Simulation summary

Compound & Symmetry & Functional & Result \\
\hline
(20-21) trigonal K$_2$Ni$_2$Si$_2$O$_7$ surface & P-31m, no. 162 & r²SCAN+U & E$_{surf}$ 0.75 J m⁻² \\
monoclinic Cs$_2$Cu$_2$TiGeO$_6$ & P2/c, no. 13 & r²SCAN+rVV10 & density ρ 4.70 g/cm3; E$_{hull}$ (compound itself excluded from the hull) 84 meV atom⁻¹; cohesive energy per atom 4.89 eV atom⁻¹ \\